Simulation summary

[r2SCAN shifted to the HSE06 gap] monoclinic Sc2CeNa3S6 [C2/m, no. 12]: calculated absorption edge offset above Eg = 0.05 eV, lowest photon energy with direct absorption coefficient α_dir ≥ 10 μm⁻¹ = 5.26 eV, absorption coefficient at 589 nm from direct transitions = 0.00 per μm, photovoltaic efficiency limit of a 0.5 μm film from direct optical transitions = 8.1 %
[r2SCAN shifted to the HSE06 gap+SOC] monoclinic BiSrBS4 [P21/m, no. 11]: calculated absorption edge offset above Eg = 0.19 eV, lowest photon energy with direct absorption coefficient α_dir ≥ 10 μm⁻¹ = 2.44 eV, absorption coefficient at 589 nm from direct transitions = 0.00 per μm, photovoltaic efficiency limit of a 0.5 μm film from direct optical transitions = 16.2 %